Compound  Space group  Case  Functional  Result
Zn3SSeTe  P3m1  -  PBEsol  elastic stiffness c13 37.05 GPa; elastic stiffness c33 116.8 GPa; elastic stiffness c44 23.89 GPa; Poisson's ratio (Voigt–Reuss–Hill average) 0.304; longitudinal acoustic velocity (polycrystalline average) 4.354 km/s; polycrystalline transverse sound velocity 2.312 km/s
AlCu  P4/mmm  -0.75% uniaxial strain along [110]  PBEsol  minimum optical phonon frequency ω_min at the Γ point (imaginary modes negative) 223.7 cm⁻¹